TASK run on Si_Al near the a-Al2O3/a-InGa3Zn2O8 interface, layer: amorphous Al2O3, distance from interface 2: 5.0 Å, bonded atoms: 5 O (remark: one site in one model; shallow levels aren't counted) finished: stable defect charge from VBM to CBM of amorphous InGa3Zn2O8 = 1 e